DFT results

VPd<sub>6</sub>Au<sub>5</sub> (space group Cmmm, orthorhombic) was studied in HSE, where its calculated band gap equals 0.00 eV. C<sub>4</sub>H<sub>4</sub>F<sub>3</sub>LiO<sub>6</sub>S (space group P2<sub>1</sub>/c, monoclinic) was studied in HSE, where its calculated band gap equals 8.05 eV. Within HSE, KTi(SO4)2·H2O (space group P21/m) is found to have a calculated band gap of 3.18 eV. NbPd<sub>12</sub>Au<sub>3</sub> (space group P4/mmm, tetragonal) was studied in r²SCAN, where its calculated band gap equals 0.00 eV.